Calculated properties

According to HSE06 (partly with r²SCAN force constants) + T-matrix and Boltzmann transport, a phosphorus atom occupying a gallium lattice site (PGa) in zinc-blende GaAs (F-43m) (1×10²⁰ cm⁻³ of defects in the +2 charge state, neglecting phonon-carrier scattering) (remark: the same calculation in r2SCAN missed its lab check on dopants that give free carriers; the defect's scattering is probably a little low) has a κL reduction at 300 K of 25 % and an increase in thermal resistivity at 300 K of 7.1 m K/kW.